Calculations on Pb3SSe2 (space group C2/c) with PET-OMat-S (machine-learned potential) yield a volume of 29.0 Å3/atom. With PET-OMat-S (machine-learned potential), we obtain for cubic ordered Mg0.5Zn0.5Cu2 (space group F-43m) an incompressibility of 100 GPa. With HSE06, we obtain for orthorhombic ordered Rb0.75Na0.25I (space group Cmmm) a calculated direct band gap of 4.621 eV. Calculations on tetragonal Ca2HgNBi (space group P4/mmm) with r²SCAN yield a volume of 22.4 Å3/atom. With HLE17, we obtain for BaSbO3 (space group C2/m) (remark: doubtful) a conduction-band effective mass of 0.29 m_e. Calculations on tetragonal AlB2N3 (space group I-4m2) (under 3 GPa pressure) with HSE06 yield a calculated band gap of 4.58 eV. With HSE06+D3, we obtain for 3R-MoSe2 (space group R3m) (uniaxial [11-20] strain of -3%) a calculated direct band gap of 2.149 eV, an E_strain of 11.55 meV per atom and a uniaxial stress σ (positive in tension) of -6.232 GPa. In experiments on unstrained MoSe2 (P63/mmc), the smallest direct gap is 1.42 eV (bulk). With HSE06, we obtain for TaSiAs (space group P4/nmm) an electronic density of states near the Fermi level (within about 0.2 eV) of 0.237 states/eV per atom. With r²SCAN, we obtain for tetragonal CdZnSSe (space group P-4m2) (remark: without LO-TO splitting) a highest-frequency Γ mode without LO–TO splitting of 300 cm^-1. With PET-OMat-S (machine-learned potential), we obtain for orthorhombic Cd4HgSe2Te3 (space group Imm2) an incompressibility of 38 GPa. Calculations on Rb2BaSn2Te4 (space group C2/m) with PBEsol (remark: doubtful) yield a ⟨ε_∞⟩ of 9.013 and an isotropically averaged refractive index n(λ → ∞) of 3.002. Calculations on cubic intermetallic YNi4In (space group F-43m) with r²SCAN (remark: without LO-TO splitting) yield a highest-frequency Γ mode without LO–TO splitting of 292 cm^-1. Calculations on cubic intermetallic Mg3Lu (space group Fm-3m) with SOGGA yield a heat of formation of -0.02 eV per atom. Calculations on tetragonal CaPb4Se4S (space group I4/m) with PBEsol yield a second-order elastic constant C33 of 137.8 GPa, a second-order elastic constant C44 of 17.69 GPa, a highest Γ-point phonon frequency of the simulation cell of 193.1 cm^-1, a ΔH_mix relative to CaPb4S5 (I4/m) and CaPb4Se5 (I4/m) of 4.036 meV per atom, a VRH Poisson's ratio of 0.269 and a longitudinal sound speed in the polycrystalline material of 3.577 km/s. Calculations on tetragonal PtB (platinum boride) (space group I41/amd) with r²SCAN yield an electronic density of states near the Fermi level (within about 0.2 eV) of 0.442 states/eV per atom. Calculations on rhombohedral Mg2CdCuS4 (magnesium cadmium copper sulfide) (space group R3m) with r2SCAN+SOC yield an electronic density of states near the Fermi level (within about 0.2 eV) of 0.596 states/eV per atom. Calculations on tetragonal RbLiCdS2 (rubidium lithium cadmium sulfide) (space group I-4m2) with PET-OMAD-S (machine-learned potential) yield a volume of 23.5 Å3/atom. Calculations on tetragonal SnP with SCAN yield a calculated band gap of 0.00 eV. Calculations on rhombohedral Sc2YAl2N5 (scandium yttrium aluminum nitride) (space group R3m) (+3% biaxial strain parallel to (0001)) with PBEsol yield a volume of 11.1 Å3/atom. Calculations on VPt2Se4Te2 (space group C2/m) with HSE06 yield a net spin moment of 0.21 μB per atom. With r²SCAN, we obtain for orthorhombic intermetallic Cu2Au (space group Immm) (in the Pd2Au lattice) an electron-phonon coupling parameter of 0.348 and a conduction-electron mean free path at 300 K of 14.72 nm. Calculations on ZrSi2C3 (space group Imm2) with vdW-DF yield a harmonic mean of the directional hole effective masses of 0.847 m_e. With r²SCAN, we obtain for rhombohedral BeCd4S2Se3 (space group R3m) a lowest zone-center optical phonon frequency (negative if imaginary) of 23.71 cm^-1. With HSE06, we obtain for cubic intermetallic Na2Pt (space group Fm-3m) a calculated direct band gap of 1.248 eV.